First-principles data

C (Fd-3m, no. 227), substitutional oxygen dopant adjacent to a substitutional tin dopant, charge +1, spin 1/2, about Cs symmetry, nucleus: C with 4 C at 1.53 to 1.54 Å, 3.7 Å from the atom with the most spin, mean of 2 alike by DD-PBE0 on HSE06 geometries → isotropic ¹³C hyperfine coupling a 11.0 MHz, axial ¹³C hyperfine coupling b (A∥ = a + 2b) 1.58 MHz, net spin on the atom (in its Voronoi cell) 0.011 electrons
3C-CSi, rhodium on the silicon site, 3C polytype, charge -1, spin 1, about Cs symmetry, nucleus: C with 4 Si at 1.88 to 1.90 Å, 4.76 Å from the atom with the most spin, mean of 4 alike, the lower in isotropic coupling's size of 2 such by HSE06 (remark: the ground state is unsure) → isotropic ¹³C hyperfine coupling a 5.93 MHz, axial ¹³C hyperfine coupling b (A∥ = a + 2b) 0.37 MHz, net spin on the atom (in its Voronoi cell) 0.007 electrons, net s spin on the atom (in its PAW sphere) 0.002 electrons, net p spin on the atom (in its PAW sphere) 0.003 electrons
HfO4Zr (Pc, no. 7), carbon on the oxygen site adjacent to strontium on the hafnium site, polar orthorhombic phase, Hf and Zr in alternate (001) planes, charge -1, spin 1/2, on the O site with 2 Hf and 1 Zr at a mean 2.11 Å, about C1 symmetry, nucleus: C with 1 O at 1.45 Å, 1 Zr at 2.17 Å, 2 Hf at 2.17 to 2.86 Å and 1 Sr at 2.61 Å, part of the defect and with the most spin by PBEsol on HSE06 geometries → isotropic ¹³C hyperfine coupling a 50.6 MHz, axial ¹³C hyperfine coupling b (A∥ = a + 2b) 57.9 MHz, net spin on the atom (in its Voronoi cell) 0.640 electrons
alpha-Al2O3 (R-3c, no. 167), carbon on the oxygen site adjacent to zinc on the aluminum site, charge -1, spin 1, about C1 symmetry, nucleus: C with 3 Al at 1.91 to 2.07 Å and 1 Zn at 2.14 Å, part of the defect and with the most spin by HSE06 → isotropic ¹³C hyperfine coupling a 22.5 MHz, axial ¹³C hyperfine coupling b (A∥ = a + 2b) -34.2 MHz, net spin on the atom (in its Voronoi cell) 1.414 electrons, net s spin on the atom (in its PAW sphere) 0.032 electrons, net p spin on the atom (in its PAW sphere) 0.742 electrons
monoclinic O2Zr (P2_1/c, no. 14), carbon on the oxygen site adjacent to hafnium on the zirconium site, charge -1, spin 1/2, on the O site with 4 Zr at a mean 2.21 Å, about C1 symmetry, nucleus: C with 3 Zr at 2.17 to 2.27 Å and 1 Hf at 2.23 Å, part of the defect and with the most spin by DD-PBE0 on HSE06 geometries (remark: this charge is never the stable one) → isotropic ¹³C hyperfine coupling a 21.8 MHz, axial ¹³C hyperfine coupling b (A∥ = a + 2b) 58.0 MHz, net spin on the atom (in its Voronoi cell) 0.689 electrons